DFT results

W7Mo (space group P-4m2), neutral molybdenum-site vacancy, simulation box of 32 atoms / AM05 / density of states within about 0.4 eV of the Fermi energy: 0.536 states/eV per atom
α-quartz silicon dioxide, (0001)-oriented surface, film thickness 7.3 Å / PET-MAD-S 1.6 (machine-learned potential) / surface energy σ: 2.5 J/m² [expt.: SiO2 (quartz, P3121): mean surface energy 0.78 J/m² (powder)]
MgCdZn2O4 (space group Amm2) / GGA-PBEsol / formation energy per atom: -1.6 eV atom⁻¹
Ge3Si3N8 (space group C2), aluminum on the silicon site (site 1 of 2), on 1 of 6 sublattice sites / GGA-PBE / net spin magnetic moment per cell: 0.999 Bohr magnetons / largest local magnetic moment (spin contribution): 0.075 Bohr magnetons
LiMgH3 (space group R3c), (11-20)-oriented surface, film thickness 5.0 Å / PBE+D3 / electron affinity χ: 2.2 eV
B2 VMn, (110)-oriented surface, film thickness 4.1 Å / GGA-PBE (remark: doubtful) / mean nearest-neighbour distance: 2.331 angstrom / film thickness t from the outermost nuclear positions: 1.957 angstrom / minimum interatomic distance: 2.331 angstrom
AlIn5N6 (space group P31m), (10-10) surface, 10.5 Å film / HSE06@PBE / computed lowest direct band-gap energy E_dir: 1.340 eV
MnCo2 (space group P-3m1), (0001)-oriented surface, film thickness 11.9 Å / r²SCAN (remark: doubtful) / work function: 4.8 eV
rock-salt titanium mononitride (space group Fm-3m), (110)-oriented surface, film thickness 6.0 Å / GGA-PBEsol (remark: doubtful: it includes the strain energy of another functional's geometry) / surface energy σ: 3.0 J/m²
B1 lead sulphide, (001)-oriented surface, film thickness 12.0 Å / GGA-PBEsol / surface energy σ: 0.2 J/m²
W2PtCuAl8 (space group P4/mmm), neutral tungsten-site vacancy (next to 8 Al and 2 Pt), simulation box of 24 atoms / r²SCAN / density of states within about 0.4 eV of the Fermi energy: 0.329 states/eV per atom
Ti2Ni2GeSi (space group Pmn2_1) / GGA-PBE / atomic volume: 14 Å^3/atom